Computed values

intermetallic MgHfBi (I4/mmm, No. 139) by optB88-vdW -> near-Fermi-level density of states (DOS, window half-width ≈ 0.4 eV) 0.446 states/eV per atom
WPO<sub>4</sub>F (C2/c, No. 15) by PBEsol -> near-Fermi-level density of states (DOS, window half-width ≈ 0.4 eV) 0.688 states/eV per atom